r²SCAN predicts that Ga7PdCa2 [P-4m2, no. 115] has a ρλ figure of merit along the worst transport axis of 34.3 ×10⁻¹⁶ Ω m².